Calculations on a Fe atom (in C5H5FeO3; bonded to 3 C, and to 2 O of the surface) of the adsorbed product of the step O-Fe(C5H5)* + O3 → O-Fe(C5H5O3)* (earlier: FeCp2 binds at O-H and loses Cp as CpH) on α-cristobalite SiO2(101) with 4.9 single silanols per nm² (coverage 0.61 per nm²) with r2SCAN ΔSCF on r2SCAN+rVV10 geometries (remark: not checked against measurements; the product may have lower forms; less sure, as electrons probably drifted into a level that the hole pulls down; about the mean of a spin-split line; less sure for a transition metal in a compound) yield a core-level Fe 2p3/2 binding-energy shift (relative to Fe bonded to 10 C in gaseous FeCp2) of 0.94 eV and a final-state (screening) part of the Fe 2p3/2 shift (relative to Fe bonded to 10 C in gaseous FeCp2) of -0.09 eV.